Computed values

HSE06-D3//r2SCAN+rVV10 gives EtOH adsorbed on amorphous SiO2 with 4.1 F per nm² (adsorbed as the whole molecule, 0.69 per square nanometre) (remark: not checked against measurements; one small patch, and a learned potential made the glass; the surface is metastable, as it has a lower form) an adsorption energy (negative if bound) of -0.51 eV.